DFT results

When a (11-20) slab of CsTiO6I (space group P312, no. 149) (7.8 Å thin film) is calculated with SevenNet-l3i5 (machine-learned potential), the surface energy γ is 0.50 J/m2. When the (10-11) surface of Ni3Sn4 (space group R-3m) (10.5 Å film) is calculated with DFT-PBEsol, the surface energy γ is 1.09 J/m2. We ran DFT (LDA) on a (11-20) slab of YNi2CuGa4 (space group R-3m, no. 166) (10.1 Å thin film) (remark: doubtful: it includes the strain energy of another functional's geometry) and found that its surface energy γ is 1.45 J/m2. When the (110) surface of Ca2Ge3O8 (space group C2/m) (15.4 Å film) is calculated with HISS (remark: doubtful: it includes the strain energy of another functional's geometry), the surface energy γ is 0.94 J/m2. We ran DFT-PBEsol on the (11-20) surface of Zr3TaC2N2 (space group R-3m) (6.4 Å film) and found that its surface energy γ is 3.25 J/m2. We ran DFT-PBEsol on a (100) slab of TaMo6 (space group I4/mmm, no. 139) (4.7 Å thin film) and found that its surface energy γ is 3.65 J/m2. When a (11-20) slab of Sc2N (space group R-3m, no. 166) (4.8 Å thin film) is calculated with SevenNet-0 (machine-learned potential), the surface energy γ is 1.68 J/m2. We ran r2SCAN+rVV10 on a (100) slab of lutetium scandate (LuScO3) (space group Pnma, no. 62) (8.4 Å thin film) and found that its surface energy γ is 1.73 J/m2.